Computed values

| formula | space group | system | functional | remark | average volume per atom [Å3/atom] |
|---|---|---|---|---|---|
| BiLi₅F₈ | C2/m | - | WC | - | 11.6 |
| B₇N₆P | R3m | - | GFN1-xTB (tight binding) | - | 6.7 |
| Ca2Pb3Bi2O2 | P-4m2 | - | MACE-MPA-0 (machine-learned potential) | - | 26.7 |
| InScS₃ | P2₁/m | - | PET-OMat-S+D3(BJ) (machine-learned potential) | - | 23.5 |
| Pt₂SSe₃ | P3̄m1 | - | BEEF-vdW | doubtful: it relaxed to a cell whose proportions differ from the given one's by over 8% | 23.6 |
| hexagonal Ge2Bi2Te5 | P-3m1 | - | rVV10 | - | 32.7 |
| AgSc₃Lu₂Se₈ | R3m | - | DFT (PBEsol) | - | 25.5 |
| inverse spinel zinc orthostannate | Imma | - | PET-OMat-S (machine-learned potential) | - | 12.1 |
| AlHfTi₆ | P6̄m2 | - | PET-OMat-S (machine-learned potential) | - | 17.8 |
| InIrHfMg | F4̄3m | - | SevenNet-0 (machine-learned potential) | - | 18.8 |
| BaSr2Ga3 | P-1 | - | DFT (PBEsol) | - | 34.3 |
| famatinite-type Cu₃AsSe₄ | - | - | MACE-MPA-0 (machine-learned potential) | - | 22.2 |
| MgCd₃S₂Se₂ | R3m | - | DFT-LDA | - | 25.1 |
| SnPb₃O₆ | R3̄ | uniaxial [112̄0] strain of -1% | MACE-MPA-0+D3(BJ) (machine-learned potential) | - | 14.6 |
| Al₃NP₂ | P3m1 | pressurized to 20 GPa | r2SCAN meta-GGA | - | 14.6 |
| WZr₃ | Pm3̄n | - | r2SCAN meta-GGA | - | 20.7 |